DFT results

- Pr6N3S4Cl (No. 62): r2SCAN shifted to the HSE06 gap refractive index in the long-wavelength limit 2.50, optical dielectric constant 6.26, refractive index at a wavelength of 589 nm 2.74, zero-frequency electronic birefringence Δn(0) 0.079, birefringence Δn at 589 nm 0.069, absorption threshold for vertical transitions at α = 1 μm⁻¹ 2.03 eV
- TlReBr6 (C2/c): r2SCAN mean atomic spin moment of rhenium including its induced spin density 1.99 Bohr magnetons